OsSi$_2$ (C2/m, no. 12), n-type conduction by HSE06 + SOC => thermopower at 600 K for a doping level of 1e+18 cm⁻³ 64 μV/K, thermopower at 600 K for a doping level of 1e+19 cm⁻³ -52 μV/K, thermopower at 600 K for a doping level of 1e+20 cm⁻³ -193 μV/K, thermopower at 600 K for a doping level of 1e+21 cm⁻³ -63 μV/K
Zn4In2O7 (P63/mmc), holes by r2SCAN + SOC (remark: The undoped crystal's own electrons and holes change the coefficient by 10 μV/K or more up to 10¹⁸ per cm³ at 900 K, and the second set's often at heavier doping and lower temperature too. Those values hang on the gap, and on giving electrons and holes the same relaxation time. r2SCAN usually makes a gap too narrow. HSE06 gives these bands a gap of 2.26 eV) => thermopower at 600 K for a doping level of 1e+18 cm⁻³ 780 μV/K, thermopower at 600 K for a doping level of 1e+19 cm⁻³ 581 μV/K, thermopower at 600 K for a doping level of 1e+20 cm⁻³ 384 μV/K, thermopower at 600 K for a doping level of 1e+21 cm⁻³ 196 μV/K